Simulation summary

HfO₂ (polar orthorhombic, Pca2_1) co-doped with Y on 6.25% and Si on 3.12% of cation sites, with charge-compensating vacancies on 1.56% of the O sublattice, relaxed lattice parameters and positions (zero stress), one Hf₂₉Y₂SiO₆₃ SQS, no configurational averaging | r²SCAN (remark: not checked against measurements) | arithmetic mean of the Voigt and Reuss bulk moduli: 203 GPa | Hill-averaged shear modulus: 100 GPa
polar orthorhombic (Pca21) ZrO2 with Gd on 18.8% of the cation sites and compensating vacancies on 4.69% of the O sites, stress-free, one quasi-random Zr26Gd6O61 cell | PBEsol (remark: not checked against measurements; the polar phase is strongly distorted; a more distorted form of the stress-free polar phase is lower) | arithmetic mean of the Voigt and Reuss bulk moduli: 189 GPa | Hill-averaged shear modulus: 76 GPa
Si-Ti co-doped m-HfO₂ (P21/c), 3.12 cat% Si and 3.12 cat% Ti, relaxed lattice parameters and positions (zero stress), one Hf₃₀SiTiO₆₄ SQS, no configurational averaging | r²SCAN+rVV10 (remark: not checked against measurements) | arithmetic mean of the Voigt and Reuss bulk moduli: 191 GPa | Hill-averaged shear modulus: 94 GPa
Pca2_1 Hf₀.₅Zr₀.₅O₂:Si with 6.25% Si on the cation sublattice and 1.56% uncompensated O vacancies on the O sublattice, relaxed lattice parameters and positions (zero stress), one Hf₁₅Zr₁₅Si₂O₆₃ SQS, no configurational averaging | LDA (remark: not checked against measurements; uncertain, as one strain is very soft) | arithmetic mean of the Voigt and Reuss bulk moduli: 216 GPa | Hill-averaged shear modulus: 85 GPa
polar orthorhombic (Pca21) HfO2 with Gd on 6.25% of the cation sites and compensating vacancies on 1.56% of the O sites, stress-free, one quasi-random Hf30Gd2O63 cell | r²SCAN+rVV10 (remark: not checked against measurements) | arithmetic mean of the Voigt and Reuss bulk moduli: 217 GPa | Hill-averaged shear modulus: 110 GPa
polar orthorhombic (Pca21) HfO2 with Y on 12.5% of the cation sites, Si on 6.25% of the cation sites and compensating vacancies on 3.12% of the O sites, stress-free, one quasi-random Hf26Y4Si2O62 cell | r²SCAN (remark: not checked against measurements; the polar phase is strongly distorted) | arithmetic mean of the Voigt and Reuss bulk moduli: 134 GPa | Hill-averaged shear modulus: 72 GPa
HfO₂ (polar orthorhombic, Pca2_1) co-doped with Gd on 3.12% and Sc on 3.12% of cation sites, with charge-compensating vacancies on 1.56% of the O sublattice, relaxed lattice parameters and positions (zero stress), one Hf₃₀GdScO₆₃ SQS, no configurational averaging | PBEsol (remark: not checked against measurements) | arithmetic mean of the Voigt and Reuss bulk moduli: 214 GPa | Hill-averaged shear modulus: 105 GPa
Pca2₁ HfO₂ with 12.5% Sc on cation sites, compensated by vacancies on 3.12% of O sites, relaxed lattice parameters and positions (zero stress), one Hf₂₈Sc₄O₆₂ SQS, no configurational averaging | HSE06 (remark: not checked against measurements) | arithmetic mean of the Voigt and Reuss bulk moduli: 209 GPa | Hill-averaged shear modulus: 103 GPa
P21/c ZrO₂ co-doped with 6.25% Gd and 6.25% Sc on the cation sublattice, charge-compensated by vacancies on 3.12% of O sites, relaxed lattice parameters and positions (zero stress), one Zr₂₈Gd₂Sc₂O₆₂ SQS, no configurational averaging | r²SCAN+rVV10 (remark: not checked against measurements) | arithmetic mean of the Voigt and Reuss bulk moduli: 181 GPa | Hill-averaged shear modulus: 84 GPa
Hf₀.₅Zr₀.₅O₂ (polar orthorhombic, Pca2_1) co-doped with La on 3.12% and Al on 3.12% of cation sites, with charge-compensating vacancies on 1.56% of the O sublattice, relaxed lattice parameters and positions (zero stress), one Hf₁₅Zr₁₅LaAlO₆₃ SQS, no configurational averaging | r²SCAN+rVV10 (remark: not checked against measurements) | arithmetic mean of the Voigt and Reuss bulk moduli: 196 GPa | Hill-averaged shear modulus: 106 GPa
polar orthorhombic HfO₂ (space group Pca2_1) with 12.5% of the cations replaced by Y and 12.5% by Ta, relaxed lattice parameters and positions (zero stress), one Hf₂₄Y₄Ta₄O₆₄ SQS, no configurational averaging | HSE06 (remark: not checked against measurements) | arithmetic mean of the Voigt and Reuss bulk moduli: 198 GPa | Hill-averaged shear modulus: 108 GPa
tetragonal (P42/nmc) ZrO2 with Sc on 6.25% of the cation sites, compensating vacancies on 1.56% of the O sites and uncompensated vacancies on 1.56% of the O sites, stress-free, one quasi-random Zr30Sc2O62 cell | r²SCAN+rVV10 (remark: not checked against measurements) | arithmetic mean of the Voigt and Reuss bulk moduli: 190 GPa | Hill-averaged shear modulus: 72 GPa